First-principles data

## tetragonal BiOI
r2SCAN+D3(BJ) results
computed direct band gap: 2.232 eV
observed: smallest direct gap 1.94 eV (298 K, optical absorption)